First-principles data

amorphous (In2O3)0.46(GeO2)0.263(ZnO)0.204(SnO2)0.073; r2SCAN with HSE06's shift (remark: a learned potential made the glass); n at 633 nm: 2.057
amorphous Zn46Ge29Sn25 oxide; r2SCAN with HSE06's shift (remark: a learned potential made the glass); n at 633 nm: 1.958